Relaxed structures from a DFT study of interstitial H near the interface of Al2O3 on Ge(001)

They can include metastable forms and reference structures, such as a clean host or a free molecule. Learned potentials proposed many of the starting structures, and made any amorphous part.

A periodic cell (Al52Ge96H5O90, charge -1), relaxed in HSE06:
243
Lattice="11.3521 0 0 0 11.3521 0 0.9681 0.4424 29.8057" pbc="T T T"
O 8.586 8.721 0.117
Ge 7.575 1.433 0.423
Ge 4.446 4.226 0.377
Ge 2.315 2.041 0.61
Ge 10.581 4.803 0.729
Ge 1.107 6.465 0.772
Ge 7.465 7.424 0.806
Ge 4.044 10.076 0.791
Ge 9.969 9.658 0.912
Ge 5.847 2.722 1.763
Ge 0.241 2.855 1.816
Ge 3.054 5.572 1.962
Ge 5.638 8.572 1.969
Ge 8.762 5.725 2.072
Ge 8.693 11.357 2.073
Ge 2.753 0.124 2.229
Ge 0.186 8.301 2.158
Ge 7.228 4.203 3.287
Ge 4.483 1.402 3.417
Ge 10.172 1.495 3.362
Ge 1.625 4.172 3.415
Ge 4.364 7.058 3.416
Ge 7.183 9.949 3.421
Ge 1.549 9.839 3.547
Ge 10.065 7.076 3.634
Ge 3.073 2.836 4.845
Ge 8.683 2.85 4.784
Ge 5.864 5.655 4.776
Ge 0.23 5.618 4.88
Ge 3.005 8.455 4.917
Ge 8.629 8.569 4.897
Ge 5.866 11.383 4.885
Ge 11.501 11.37 4.851
Ge 1.637 1.416 6.259
Ge 7.299 1.455 6.283
Ge 10.114 4.24 6.252
Ge 4.455 4.28 6.263
Ge 1.593 7.061 6.335
Ge 7.252 7.086 6.264
Ge 4.445 9.935 6.265
Ge 10.073 9.993 6.295
Ge 5.872 2.878 7.69
Ge 11.555 2.851 7.671
Ge 3.05 5.673 7.719
Ge 8.73 5.699 7.665
Ge 5.867 8.54 7.687
Ge 11.516 8.543 7.682
Ge 3.054 11.364 7.689
Ge 8.704 11.407 7.732
Ge 4.469 1.446 9.124
Ge 10.155 1.465 9.125
Ge 1.618 4.268 9.129
Ge 7.323 4.291 9.09
Ge 4.455 7.137 9.103
Ge 10.121 7.122 9.133
Ge 1.61 9.965 9.08
Ge 7.288 9.965 9.131
Ge 3.016 2.834 10.546
Ge 8.74 2.892 10.531
Ge 5.925 5.746 10.474
Ge 3.027 8.563 10.494
Ge 11.604 11.414 10.511
Ge 11.584 5.728 10.555
Ge 8.717 8.561 10.557
Ge 5.925 11.428 10.565
Ge 4.497 4.316 11.826
Ge 4.434 10.001 11.889
Ge 10.168 10.039 11.904
Ge 1.616 1.439 12.038
Ge 7.375 1.495 12.018
Ge 10.186 4.27 11.962
Ge 7.285 7.136 11.976
Ge 1.638 7.201 11.982
Ge 5.893 2.993 13.317
Ge 3.128 5.719 13.261
Ge 8.781 5.717 13.339
Ge 5.818 8.611 13.317
Ge 11.587 8.715 13.372
Ge 3.093 11.372 13.416
Ge 8.899 11.461 13.428
Ge 11.498 2.81 13.482
Ge 7.298 10.052 14.619
Ge 4.612 1.453 14.734
Ge 1.754 4.271 14.657
Ge 10.15 7.255 14.692
Ge 7.415 4.27 14.796
Ge 4.438 7.147 14.763
Ge 1.612 10.11 14.947
Ge 10.089 1.566 15.175
Ge 11.741 5.861 15.861
Ge 6.418 0.473 16.003
Ge 6.246 6.032 16.007
Ge 8.538 8.555 16.031
Ge 3.089 2.772 16.118
Ge 2.779 8.332 16.17
Ge 7.928 2.441 16.409
Ge 0.569 0.426 16.586
O 7.445 7.226 16.683
O 1.481 7.05 16.83
O 1.764 1.898 17.109
H 11.037 5.19 17.055
O 6.405 3.139 17.403
O 9.122 9.475 17.364
H 5.875 11.475 17.374
O 3.631 9.084 17.462
O 3.588 3.535 17.65
O 5.779 5.847 17.735
O 8.734 2.333 18.09
O 11.732 10.997 18.107
O 6.522 9.168 18.205
Al 5.278 4.219 18.414
Al 6.637 7.356 18.544
Al 1.873 3.162 18.591
Al 1.011 6.763 18.598
Al 4.826 9.186 18.684
O 1.723 5.106 18.82
Al 7.1 2.439 19.021
O 11.445 3.084 19.007
Al 8.392 9.38 18.984
O 5.84 1.296 19.242
O 1.3 8.33 19.194
O 10.781 6.212 19.349
O 8.178 7.584 19.39
Al 11.741 9.788 19.402
Al 9.903 2.245 19.578
O 5.112 7.7 19.583
O 6.645 3.988 19.726
O 4.405 4.785 19.842
O 10.102 9.175 19.824
O 4.508 10.417 19.911
O 7.776 10.68 20.043
Al 11.248 4.596 20.065
O 2.533 3.039 20.24
Al 6.09 11.297 20.211
Al 2.752 4.957 20.338
Al 9.827 7.458 20.328
O 8.156 1.931 20.405
O 10.31 0.728 20.591
O 9.834 3.748 20.734
O 1.412 10.718 20.71
Al 5.688 4.461 21.14
O 3.014 6.614 21.07
Al 3.16 10.517 21.086
O 1.116 5.016 21.293
Al 4.584 7.531 21.274
Al 8.57 0.346 21.389
Al 11.678 0.473 21.674
Al 8.493 3.124 21.693
O 5.714 6.162 21.699
O 11.227 7.437 21.703
O 8.839 7.04 21.832
Al 2.809 2.416 21.878
Al 1.455 6.675 21.905
O 3.544 0.687 22.006
O 3.58 9.038 22.001
O 6.358 11.555 21.977
O 4.653 3.318 22.064
O 6.312 8.55 22.11
O 1.065 1.908 22.339
O 7.34 4.267 22.332
Al 7.133 7.017 22.284
O 8.882 1.67 22.647
O 8.558 10.362 22.692
Al 5.009 0.655 23.047
Al 10.115 7.193 23.054
Al 6.832 9.886 23.133
O 11.347 10.944 23.194
O 2.67 3.28 23.491
O 1.798 6.799 23.558
Al 4.387 3.493 23.814
Al 3.932 9.14 23.752
O 5.203 10.434 23.859
O 7.452 6.494 23.955
Al 9.815 10.318 23.977
Al 0.995 2.731 24.056
Al 7.197 4.633 24.093
O 10.474 5.864 24.197
O 10.102 8.542 24.184
O 4.954 1.875 24.305
O 4.54 7.671 24.34
Al 8.977 1.854 24.388
O 10.416 2.935 24.388
O 7.481 2.83 24.544
O 5.381 4.822 24.513
O 2.699 10.118 24.642
Al 1.14 10.995 24.588
Al 0.862 6.019 24.695
O 7.212 9.148 24.858
O 1.424 1.303 25.103
O 0.954 4.327 25.125
O 9.135 11.567 25.064
Al 10.068 4.45 25.335
Al 4.998 6.414 25.386
Al 7.74 7.498 25.388
O 8.292 4.783 25.628
O 11.395 10.113 25.649
Al 10.808 8.356 25.943
Al 5.342 1.543 26.05
O 12.1 7.097 26.09
O 6.713 0.428 26.213
Al 7.488 3.3 26.293
Al 6.555 10.032 26.299
O 9.149 7.707 26.406
Al 3.367 10.27 26.358
O 3.868 0.68 26.451
O 6.431 6.89 26.464
O 2.871 3.231 26.588
O 3.801 6.059 26.625
O 8.785 2.221 26.71
Al 2.298 1.555 26.839
O 5.879 3.015 26.81
Al 8.514 0.402 26.907
Al 1.024 3.932 26.902
O 10.58 4.124 26.993
O 2.835 8.633 26.952
O 4.989 9.669 26.975
Al 2.174 6.968 27.238
O 1.871 11.056 27.32
O 8.026 9.995 27.362
O 12.114 2.285 27.529
Al 3.486 4.552 27.515
Al 11.438 10.61 27.485
O 10.19 0.467 27.621
Al 10.328 2.363 27.722
O 10.812 8.963 27.684
O 1.808 5.242 27.77
Al 9.092 8.706 27.967
Al 6.528 6.818 28.273
Al 4.018 8.603 28.315
O 7.809 0.938 28.836
O 8.091 7.511 28.861
O 2.857 1.438 28.982
O 2.567 7.463 28.964
O 5.33 7.776 29.012
O 4.119 4.143 29.071
H 11.007 5.09 29.126
O 6.597 5.28 29.055
Al 2.308 11.158 29.089
H 7.046 11.754 29.084
O 9.766 2.74 29.373
O 11.978 10.72 29.391
O 3.601 9.98 29.466
H 5.758 11.3 29.51

A periodic cell (Al52Ge96H4O90), relaxed in r2SCAN:
242
Lattice="11.3521 0 0 0 11.3521 0 0.9681 0.4424 29.8057" pbc="T T T"
O 8.539 8.69 0.091
Ge 7.546 1.362 0.277
Ge 4.393 4.184 0.518
Ge 4.209 10.189 0.505
Ge 1.989 1.986 0.576
Ge 10.547 4.94 0.661
Ge 1.095 6.546 0.789
Ge 7.406 7.437 0.818
Ge 9.903 9.653 0.884
Ge 6.002 2.774 1.758
Ge 0.171 3.059 1.869
Ge 5.62 8.681 1.914
Ge 8.663 0.047 2.007
Ge 3.035 5.67 1.983
Ge 3.123 0.327 2.079
Ge 8.787 5.835 2.087
Ge 0.2 8.41 2.134
Ge 10.161 1.512 3.304
Ge 7.281 4.312 3.288
Ge 1.614 10.084 3.343
Ge 4.396 7.164 3.381
Ge 7.208 9.991 3.395
Ge 4.641 1.576 3.473
Ge 1.665 4.259 3.45
Ge 10.121 7.169 3.64
Ge 0.209 0.126 4.794
Ge 8.74 2.935 4.751
Ge 5.891 5.757 4.759
Ge 3.03 8.639 4.794
Ge 5.942 0.088 4.886
Ge 3.114 2.912 4.868
Ge 0.261 5.705 4.89
Ge 8.661 8.639 4.888
Ge 10.156 4.31 6.249
Ge 4.478 10.021 6.24
Ge 10.13 10.072 6.244
Ge 1.671 1.488 6.255
Ge 7.366 1.53 6.26
Ge 4.497 4.38 6.253
Ge 1.639 7.207 6.257
Ge 7.288 7.161 6.258
Ge 8.77 0.13 7.704
Ge 11.591 2.921 7.666
Ge 5.922 2.951 7.662
Ge 3.084 5.8 7.671
Ge 8.757 5.761 7.655
Ge 5.894 8.613 7.666
Ge 11.551 8.624 7.655
Ge 3.085 11.428 7.676
Ge 4.51 1.514 9.095
Ge 10.199 1.53 9.121
Ge 7.36 4.35 9.083
Ge 1.659 4.364 9.087
Ge 4.494 7.212 9.094
Ge 10.157 7.189 9.106
Ge 1.645 10.027 9.068
Ge 7.332 10.037 9.094
Ge 3.054 2.91 10.51
Ge 8.771 2.944 10.524
Ge 5.952 5.8 10.461
Ge 11.611 5.789 10.535
Ge 3.056 8.621 10.485
Ge 8.746 8.622 10.531
Ge 5.96 11.485 10.539
Ge 11.635 11.466 10.502
Ge 4.53 4.367 11.817
Ge 10.217 4.323 11.949
Ge 4.47 10.054 11.872
Ge 10.195 10.088 11.892
Ge 1.653 1.497 12.008
Ge 7.404 1.54 12.005
Ge 1.668 7.248 11.967
Ge 7.317 7.188 11.956
Ge 5.917 3.028 13.306
Ge 3.151 5.759 13.252
Ge 8.802 5.76 13.326
Ge 5.842 8.651 13.304
Ge 11.606 8.748 13.356
Ge 3.118 11.416 13.398
Ge 8.917 11.498 13.422
Ge 11.528 2.85 13.465
Ge 1.784 4.299 14.646
Ge 7.324 10.074 14.616
Ge 4.64 1.478 14.725
Ge 10.177 7.286 14.684
Ge 7.444 4.295 14.784
Ge 4.46 7.183 14.755
Ge 1.629 10.138 14.929
Ge 10.111 1.606 15.168
Ge 11.753 5.871 15.845
Ge 6.432 0.481 16.002
Ge 6.261 6.045 15.99
Ge 8.557 8.57 16.03
Ge 3.111 2.788 16.108
Ge 2.78 8.348 16.162
Ge 7.93 2.454 16.417
Ge 0.575 0.435 16.585
O 7.474 7.225 16.676
O 1.489 7.051 16.833
H 11.037 5.183 17.02
O 1.778 1.908 17.1
O 6.411 3.123 17.398
O 9.128 9.491 17.372
H 5.893 11.514 17.385
O 3.617 9.106 17.462
O 3.608 3.54 17.647
O 5.786 5.843 17.72
O 8.731 2.306 18.103
O 11.746 10.991 18.103
O 6.515 9.154 18.194
Al 5.28 4.217 18.409
Al 6.637 7.343 18.544
Al 1.867 3.147 18.589
Al 1.02 6.747 18.604
Al 4.821 9.173 18.685
O 1.727 5.085 18.823
Al 7.098 2.421 19.036
O 11.438 3.061 19.009
Al 8.39 9.373 18.993
O 1.314 8.314 19.204
O 5.821 1.29 19.256
O 10.784 6.194 19.354
O 8.175 7.573 19.396
Al 11.742 9.771 19.402
Al 9.901 2.216 19.586
O 5.104 7.677 19.576
O 6.653 3.982 19.72
O 4.404 4.76 19.846
O 10.102 9.158 19.829
O 4.499 10.395 19.922
Al 11.237 4.573 20.076
O 7.755 10.661 20.054
O 2.531 3.005 20.237
Al 6.07 11.287 20.229
Al 2.75 4.925 20.349
Al 9.823 7.436 20.337
O 8.143 1.906 20.426
O 10.292 0.691 20.588
O 1.401 10.692 20.712
O 9.832 3.719 20.755
Al 5.687 4.419 21.144
O 3.011 6.578 21.087
Al 3.145 10.476 21.094
O 1.111 4.982 21.307
Al 4.583 7.493 21.268
Al 8.563 11.665 21.407
Al 11.653 0.431 21.678
Al 8.499 3.088 21.721
O 5.707 6.12 21.703
O 11.22 7.405 21.719
O 8.831 6.988 21.837
Al 2.785 2.37 21.874
Al 1.452 6.644 21.924
O 3.518 0.644 22.027
O 3.569 8.99 22.003
O 6.333 11.522 22.002
O 4.654 3.271 22.068
O 6.287 8.505 22.127
O 1.027 1.88 22.333
Al 7.126 6.972 22.292
O 7.33 4.219 22.353
O 8.879 1.633 22.678
O 8.543 10.311 22.692
Al 4.981 0.608 23.076
Al 10.106 7.134 23.067
Al 6.819 9.851 23.138
O 11.314 10.879 23.182
O 2.651 3.234 23.487
O 1.776 6.772 23.586
Al 4.369 3.448 23.814
Al 3.919 9.067 23.752
O 5.178 10.379 23.882
Al 0.962 2.698 24.048
O 7.438 6.443 23.966
Al 9.776 10.27 24.011
Al 7.175 4.582 24.111
O 10.469 5.802 24.23
O 10.067 8.473 24.208
O 4.911 1.827 24.341
Al 8.947 1.789 24.436
O 10.39 2.906 24.445
O 4.494 7.603 24.398
O 5.361 4.77 24.532
O 7.439 2.779 24.588
O 2.667 10.041 24.626
Al 1.108 10.912 24.559
Al 0.864 5.947 24.717
O 7.205 9.11 24.862
O 1.405 1.233 25.061
O 9.106 11.515 25.089
O 1.018 4.265 25.16
Al 10.012 4.42 25.387
Al 4.979 6.339 25.429
Al 7.722 7.459 25.388
O 11.36 10.042 25.637
O 8.242 4.744 25.679
Al 10.797 8.262 25.958
Al 5.283 1.5 26.089
O 12.107 6.985 26.155
O 6.665 0.407 26.274
Al 7.42 3.258 26.334
Al 6.552 10.002 26.301
Al 3.347 10.178 26.323
O 9.128 7.612 26.425
O 3.823 0.597 26.471
O 6.411 6.868 26.477
Al 2.233 1.464 26.735
O 2.909 3.121 26.659
O 3.865 5.922 26.749
O 8.74 2.213 26.772
O 5.778 3.01 26.858
Al 1.055 3.889 26.933
O 2.843 8.538 26.945
O 10.604 4.12 27.026
O 4.975 9.609 26.957
Al 8.374 0.409 27.174
Al 2.219 6.852 27.277
O 1.814 10.97 27.267
O 7.98 9.912 27.404
Al 11.358 10.554 27.446
O 12.096 2.219 27.482
Al 3.596 4.366 27.639
O 10.145 0.431 27.669
Al 10.314 2.333 27.721
O 10.777 8.895 27.685
O 1.897 5.114 27.898
Al 9.052 8.616 27.968
Al 6.457 6.79 28.273
Al 4.046 8.583 28.3
O 7.699 0.891 28.864
O 6.14 5.182 28.867
O 8.07 7.364 28.894
O 2.615 7.435 28.977
Al 2.249 11.017 29.007
O 2.717 1.319 29.054
H 10.973 5.145 29.071
O 5.374 7.842 29.073
H 6.024 11.228 29.195
O 9.825 2.735 29.395
O 3.957 3.736 29.418
O 3.618 9.979 29.446
O 11.937 10.636 29.359
